First-principles data

Within RPBE ΔSCF on r²SCAN+rVV10 geometries, a surface Au atom (bonded to 2 H and 9 Au; 0.2 Å above the adsorbate-free surface's top heavy atom) beside the adsorbed product of the step H2 → H* + H* (H2 dissociates at a bond to H) on bare Au(111) (coverage 0.86 per nm²) (remark: the real surface's full reconstruction is left out; the product may have lower forms) is found to have a core-level Au 4f7/2 binding energy (from the Fermi level, calibrated to one measured line) of 84.00 eV and a core-level Au 4f7/2 binding-energy shift (relative to the substrate's own line) of 0.06 eV.

Within DD-PBE0 on r²SCAN geometries, an W atom inserted into amorphous TiO2 (charge +4, Fermi level at mid-gap, mean over cells' lowest sites) (remark: not checked against measurements; a learned potential made the glass; charge or spin leaves the guest in some cells) is found to have a solution energy (against a free W atom) of -11.76 eV.

An O atom (bonded to 1 Si at 1.62 Å and 1 Ga at 1.82 Å with an angle of 130°; 0.5 Å into the amorphous SiO2 from the interface) in a stack of amorphous SiO2 layer on beta-Ga2O3(001) was studied in r²SCAN ΔSCF on HSE06 geometries (remark: atoms' shifts narrowly missed their lab check; one small model of the interface; includes this model's interface dipole), where its core-level O 1s binding-energy shift (relative to the mean line inside the β-Ga2O3) equals -0.36 eV.

rutile TiO2 with 1 Ga for Ti and 1 V for Ti in 16 formula units (lowest arrangement found, stress-free, space group Cm, the ideal rutile cell's axes a ≤ b) was studied in DFT (LDA) (remark: the same calculation in r2SCAN+rVV10 missed its lab check; the cell is polar, so this may be a frozen ferroelectric's response; undoped rutile TiO2 comes out much too soft), where its soft-mode frequency along a equals 55 cm-1, its soft-mode frequency along b equals 55 cm-1, its soft-mode frequency along c equals 87 cm-1, its soft-mode share of the ionic permittivity along a equals 0.12, its soft-mode share of the ionic permittivity along b equals 0.12 and its soft-mode share of the ionic permittivity along c equals 0.25.

A cobalt-for-niobium substitution in niobium silicide NbSi2 (P6222) was studied in DFT (r2SCAN) (remark: not checked against measurements), where its solution energy (against bulk Co and bulk Nb) equals 2.53 eV.

the reaction CoCp2* → Co(cyclo[CCHCHCHCH])(Cp)* + H* on Co/Si-terminated CoSi(100) precovered with 6.4 Cl per nm² (1.56 nm² cell) was studied in r²SCAN+rVV10//rev-vdW-DF2 (remark: the same calculation in rev-vdW-DF2 missed its lab check on clean surfaces' barriers; the slab's lower magnetic state isn't used; it binds differently on the clean surface), where its energy of the transition state less that on the clean surface, both relative to the gas equals -0.28 eV.

An O atom (bonded to 3 Ga; 2.88 Å from the defect) at interstitial H (charge +1; as a hydroxyl; nearest metals Ga at 2.3 Å, Ga at 2.4 Å, Ga at 2.5 Å, Ga at 2.6 Å and Ga at 3.4 Å) in a-GaZnO (Ga:Zn = 5:1) was studied in LAK on r²SCAN geometries (remark: such values missed their lab check; a learned potential made the glass; includes a lasting rearrangement of the glass), where its quadrupole coupling C_Q of ¹⁷O equals 6.08 MHz.

Within RPBE, Co substituting for Al at the Σ3 (112)[1-10] symmetric tilt grain boundary in L12 Al3Sc (one solute atom per 1.64 nm²) (remark: not checked against measurements) is found to have a segregation energy from a substitutional site in bulk Al3Sc (negative if bound) (most stable site) of -0.24 eV.

the gas-phase abstraction Ru(cymene)(chd) + CH3 → Ru(cyclo[CH2CHCHCHCHCH])(cymene) + CH4 (chd: 1,3-cyclohexadiene, cymene: p-cymene) was studied in transition-state theory with Eckart tunneling on PBE0-D3(BJ)//ωB97X-D3(BJ) (remark: not checked against measurements), where its log10 of the rate constant in cm³ molecule⁻¹ s⁻¹ (100 °C, high-pressure limit) equals -15.8, its log10 of the rate constant in cm³ molecule⁻¹ s⁻¹ (200 °C, high-pressure limit) equals -15.4, its log10 of the rate constant in cm³ molecule⁻¹ s⁻¹ (300 °C, high-pressure limit) equals -15.1 and its log10 of the rate constant in cm³ molecule⁻¹ s⁻¹ (400 °C, high-pressure limit) equals -14.8.

An O atom (bonded to 2 Ga and 1 Zn; 3.76 Å from the defect) at interstitial H (charge +1; as a hydroxyl; nearest metals Ga at 2.4 Å, Zn at 2.4 Å, Ga at 3.0 Å, Zn at 3.1 Å and Zn at 3.5 Å) in a-GaZnO (Ga:Zn = 1:1) was studied in DFT (r2SCAN) (remark: not checked against measurements; a learned potential made the glass; without the cell's charged background, about 0.2 eV higher per unit of positive charge; with the core hole its sign may differ), where its initial-state O 1s binding-energy shift (relative to its element's mean in the defect-free film) equals 0.18 eV and its initial-state O 1s binding-energy shift (relative to the same atom without the defect) equals 0.07 eV.

Within PBEsol on HSE06 geometries, a complex of a carbon vacancy and substitutional germanium in C (Fd-3m) (charge -1, spin 1/2, about C2h symmetry, nucleus: C with 4 C at 1.52 to 1.55 Å, 2.44 Å from the atom with the most spin, mean of 4 alike) (remark: not a gapped ground state in this method) is found to have an isotropic ¹³C hyperfine coupling a of 7.04 MHz, an axial ¹³C hyperfine coupling b (A∥ = a + 2b) of 1.74 MHz and a net spin on the atom (in its Voronoi cell) of 0.012 electrons.

a single Ge adatom on bare TiC(100) was studied in r²SCAN+rVV10 (remark: not checked against measurements), where its adsorption energy from the free atom (negative if bound) equals -3.446 eV.